Computed values

With ωB97X-D3(BJ), we obtain for gaseous HfCl4(OMe2) (name: tetrachloro(dimethyl ether)hafnium) a largest angle subtended at Hf by Cl and O of 177 deg.